Calculated properties

DFT-r2SCAN run on Cu3Ni in P63/mmc finished: calculated density = 9.253 g/cm3, mean nearest-neighbour distance = 2.499 Å, lattice constant a = 5.019 Å, unit-cell edge length c = 4.102 Å, ⟨d⟩ from the Ni site to its 12 NNs = 2.508 Å